Simulation summary

| crystal | system | method | remark | result |
|---|---|---|---|---|
| Zr3In on GaAs(110) | - | r2SCAN with HSE06 band edges | this method failed its lab check | electron barrier 0.56 eV; hole barrier 0.66 eV |
| TiAl(101)/TiB(101) interface | - | r2SCAN+rVV10 | - | work of separation 3.69 J/m²; work of adhesion (at most twice the metal's surface energy) 3.69 J/m²; contact angle 37 degrees; spacing 1.68 Å |
| Cd₂SeTe(110) covered by Rh | - | DFT-r2SCAN | - | interface energy 0.99 J/m² |
| SiO₂(amorphous)/HfO₂(largely crystalline) with a layer of 75% Ag–25% Be mixed oxide | - | DFT-r2SCAN | a learned potential made the glass | threshold shift -0.872 V; added thickness 1.731 Å; energy per cation from its crystalline oxide 0.083 eV |
| largely disordered RhTi gate electrode on a-HfO₂ | - | r2SCAN with HSE06 band edges | a learned potential made the glass; doubtful | hole barrier 4.053 eV |
| α-Ga₂O₃(11-20) covered by Ta₃Au | - | r2SCAN with HSE06 band edges | this method failed its lab check | electron barrier 0.24 eV; hole barrier 4.39 eV |
| crystalline Ti3HfN4 on amorphous HfO2 with 2 O/nm² between them | - | DFT-r2SCAN | a learned potential made the glass | work function of the parted electrode 4.368 eV; unrelaxed work of separation 3.289 J/m² |
| a-Ge₀.₉Si₀.₁O₂–4H-SiC interface | - | DFT-r2SCAN | a learned potential made the glass | insulator density 3.483 g/cm³; insulator's optical permittivity 2.513 |
| Td-WTe₂/1L MoSSe (S side down) contact | - | r2SCAN+rVV10 | - | unrelaxed work of separation 0.279 J/m²; spacing 3.391 Å; work function of the contact 4.436 eV; change of vacuum level on adding the sheet -0.488 eV |
| GaN(000-1) covered by Mo₂S₃ | - | DFT-r2SCAN | - | interface energy 1.63 J/m² |
| tetragonal Sn(100) covered by cubic Sr₃SnO(110) | - | r2SCAN+rVV10 | - | work of separation 1.24 J/m²; shortest distance across 2.84 Å; contact potential -2.10 eV |
| rhombohedral Y₆WO₁₂(10-11) covered by orthorhombic Cu₃Al(001) | - | r2SCAN+rVV10 | this method failed a lab check: work of separation | work of separation 2.33 J/m² |
| Cmcm ScGe2(010) on Pna21 MgGeN2(010) | - | r2SCAN+rVV10 with HSE06 band edges | this method failed a lab check: a barrier's change between two metals on one substrate | electron barrier 0.92 eV; hole barrier 3.25 eV |
| GaAs0.5P0.5/In0.1875Ga0.8125As on GaAs(001) | - | HSE06+SOC | - | electron barrier from the first layer into the second -0.476 eV; hole barrier from the first layer into the second -0.224 eV; theoretical first layer's gap 1.734 eV; theoretical second layer's gap 1.035 eV |
| Re(0001)/BaWO₄(001) interface | - | r2SCAN+rVV10 | this method failed a lab check: a work of adhesion's change between two substrates | work of separation 0.87 J/m²; work of adhesion (at most twice the metal's surface energy) 0.87 J/m²; contact angle 137 degrees |
| cubic RbGeI₃(100) covered by tetragonal CoPt(001) | - | r2SCAN+rVV10 | this method failed a lab check: work of separation | work of separation 1.25 J/m² |
| cubic ScPd₃(100) covered by tetragonal Mo₃B₂(100) | - | r2SCAN+rVV10 | - | work of separation 4.11 J/m²; shortest distance across 2.17 Å; contact potential -0.21 eV |
| Cmcm YGe(010) on Pmn21 AgCu2PS4(010) | - | r2SCAN+rVV10 | this method failed a lab check: work of separation | work of separation 1.90 J/m² |
| I4/mmm BaO2(001) on P63/mmc MoS2(0001) | - | r2SCAN+rVV10 | - | work of separation 0.40 J/m²; shortest distance across 2.97 Å; interface dipole -0.45 eV |
| triclinic CaGe₂O₅(10-1) covered by trigonal Sb₂Te(0001) | - | r2SCAN+rVV10 | this method failed a lab check: work of separation | work of separation 0.45 J/m² |
| β-Ga₂O₃(100) covered by Cu | - | DFT-r2SCAN | - | interface energy 1.94 J/m² |
| interstitial Cl atom at the GaAs-on-Ge(001) interface | 1.55×10¹⁴ cm⁻² | DFT-r2SCAN | another sort of site lies lower | energy relative to the main interface site (as an interstitial, in the interior of Ge) 0.19 eV; energy relative to the main interface site (as an interstitial, in the interface) 0.00 eV |
| Al0.0625Ga0.9375N/In0.125Al0.875N on GaN(0001) | - | HSE06+SOC | - | electron barrier from the first layer into the second 0.569 eV; theoretical first layer's gap 3.346 eV; theoretical second layer's gap 4.338 eV |
| tetragonal AgAlS₂(110) covered by cubic Si(110) | - | r2SCAN+rVV10 | - | work of separation 1.48 J/m²; shortest distance across 2.17 Å; interface dipole 0.32 eV |